Computed values

GGA-PBEsol gives NbAgCo₃Ni (R3m) (+1.5% biaxial strain in the (0001) plane) a magnetization M of 0.4 Bohr magnetons per atom.
r²SCAN+D3(BJ)-ATM gives InGa₄P₃Sb₂ (R3m) (+1.5% biaxial strain in the (0001) plane) an average volume per atom of 25 Å3/atom.
r²SCAN predicts that ThSi2-type YSi₂ (I4₁/amd) (-3% uniaxial strain along [100]) has a lowest optical phonon frequency at Γ (imaginary shown as negative) of 101.6 cm^-1.
SevenNet-l3i5 (machine-learned potential) gives ZrAuIn (P6₃mc) (remark: without LO-TO splitting) a maximum zone-center phonon frequency (no LO-TO splitting) of 166 cm^-1.
LDA predicts that Hf₄Au₄In₃Ga (P4̄3m) (remark: doubtful: it includes the strain energy of another functional's geometry) has an enthalpy of formation of -0.5 eV/atom.
HISS gives PdAuAgIn (I4̄m2) (-3.6% biaxial strain in the (100) plane, other dimensions held) a density of states N(E) averaged over approximately E_F ± 0.2 eV of 0.261 states/eV per atom, a ⟨v_F⟩ of 13.64 10⁵ m/s, an E_strain of 42.69 meV per atom and an average in-plane stress (tensile positive) of -12.34 GPa.
WC predicts that Hf2CS (R-3m) has a density of states N(E) averaged over approximately E_F ± 0.2 eV of 0.321 states/eV per atom and a ⟨v_F⟩ of 4.211 10⁵ m/s.
GGA-PBEsol predicts that GaAl₄P₂As₃ (I4̄m2) (+0.75% uniaxial strain along [110]) has a calculated band gap E_g of 1.3 eV.
LAK predicts that NiAs-type MgSe (+3% biaxial strain in the (0001) plane, other dimensions held) has a calculated smallest direct gap of 3.055 eV. When unstrained MgSe (zincblende, F-43m) is measured, the band gap is 4.0 eV.
MACE-MPA-0 (machine-learned potential) gives Ti₈Ni₂AgPd (I4/mmm) an average volume per atom of 16 Å3/atom.
r²SCAN+D3(BJ) gives Ca₂AsPS₆ (R3) a calculated band gap E_g of 2.7 eV.
r²SCAN+D3(BJ) gives ScLuO3 (P-6m2) an average volume per atom of 16 Å3/atom.